First-principles data

gas-phase dissociative electron attachment e⁻ + AlMe3(thf) → AlMe2(thf) + CH3⁻, thf: tetrahydrofuran by B2GP-PLYP-D3(BJ)//ωB97X-D3(BJ) (remark: not checked against measurements) -> Eth (thermochemical, 0 K) 3.67 eV
gas-phase dissociative electron attachment e⁻ + GeH2Et → GeH2⁻ + C2H5 by PBE0-D3(BJ)//ωB97X-D3(BJ) (remark: not checked against measurements) -> Eth (thermochemical, 0 K) 0.89 eV
the gas-phase dissociative electron attachment e⁻ + BMe2(NEt2) → BMe2 + NEt2⁻ by r²SCAN-D4//ωB97X-D3(BJ) (remark: not checked against measurements) -> Eth (thermochemical, 0 K) 4.25 eV
gas-phase CHCC⁺ production via e⁻ + C4H2 → CHCC⁺ + CH + 2e⁻, parent molecule: butadiyne by PBE0-D3(BJ)//ωB97X-D3(BJ) -> Eth (thermochemical, 0 K) 18.21 eV